- Au3Cu2 (C2/m), (001) slab, 8.9 Å film: HSE03+SOC (remark: doubtful: the k-mesh, or the interpolation on it, may be too coarse) density of electronic states g(E) within roughly 0.2 eV on either side of the Fermi level 0.224 states/eV per atom
- TaNb2Ge6 (C222), (001) slab, 6.7 Å film: r²SCAN+D3(BJ) density of electronic states g(E) within roughly 0.2 eV on either side of the Fermi level 0.870 states/eV per atom
- NbNiAs, (100)-oriented slab, about 9 Å thick, with Sb for the outermost As: MS1 density of electronic states g(E) within roughly 0.2 eV on either side of the Fermi level 0.619 states/eV per atom
- NbNi4 (Imma): HSE12 density of electronic states g(E) within roughly 0.2 eV on either side of the Fermi level 0.133 states/eV per atom
- Sr2PdAl (R3m): hybrid DFT (HSE06) density of electronic states g(E) within roughly 0.2 eV on either side of the Fermi level 0.686 states/eV per atom, mean Fermi velocity ⟨vF⟩ 4.924 10⁵ m/s
- PtAg8 (I4/mmm): HISS density of electronic states g(E) within roughly 0.2 eV on either side of the Fermi level 0.202 states/eV per atom
- Mg4Pd3Au (R-3m), (11-20) slab, 11.2 Å film: DFT (PBEsol) density of electronic states g(E) within roughly 0.2 eV on either side of the Fermi level 0.361 states/eV per atom
- Ru2RhCoAl4 (R3m), (11-20) slab, 10.4 Å film: r²SCAN-L density of electronic states g(E) within roughly 0.2 eV on either side of the Fermi level 0.584 states/eV per atom
- VCr2Mn3 (P4/mmm): TM density of electronic states g(E) within roughly 0.2 eV on either side of the Fermi level 1.297 states/eV per atom
- Ta4Cr, (100)-oriented slab, about 7 Å thick ({210} on the underlying cubic axes), with V for the outermost Ta: DFT (PBEsol) density of electronic states g(E) within roughly 0.2 eV on either side of the Fermi level 1.272 states/eV per atom, spin polarization ratio near the Fermi energy -5.32 %
- Sc5Co2In4 (Pbam), (100) slab, 11.2 Å film: SG4 density of electronic states g(E) within roughly 0.2 eV on either side of the Fermi level 0.713 states/eV per atom
- Rb2TiF5 (Immm), (010) surface, 6.3 Å film: PBEsol+SOC density of electronic states g(E) within roughly 0.2 eV on either side of the Fermi level 0.531 states/eV per atom, largest on-site spin moment 0.812 μB, maximum magnitude of the site-projected orbital moment 0.031 μB
- Y4RuCu2Zn (R-3m): DFT (PBEsol) density of electronic states g(E) within roughly 0.2 eV on either side of the Fermi level 0.669 states/eV per atom, Voigt–Reuss–Hill shear modulus 36.66 GPa, Hill-averaged Young's modulus 96.07 GPa, elastic modulus C11 134.2 GPa, elastic modulus C12 63.56 GPa, elastic modulus C13 54.37 GPa
- CoNiAs (F-43m), (110) slab, 9.5 Å film: DFT (LDA) density of electronic states g(E) within roughly 0.2 eV on either side of the Fermi level 0.671 states/eV per atom
- CoAuIn3 (P3m1): BEEF-vdW density of electronic states g(E) within roughly 0.2 eV on either side of the Fermi level 0.342 states/eV per atom
- TaNiGa (P-62m), (10-10) slab, 5.4 Å film: DFT (PBEsol) density of electronic states g(E) within roughly 0.2 eV on either side of the Fermi level 1.029 states/eV per atom